Simulation summary

- bare AlN(10-10), I atom (bonded to Si) of intact adsorbed SiH2I2, coverage 1.08 per nm²: HSE06 ΔSCF on r²SCAN+rVV10 geometries (remark: not checked against measurements; at best metastable, as a reacted form is lower) I 3d5/2 XPS chemical shift referenced to the I atom bonded to Si in the free SiH2I2 molecule -1.45 eV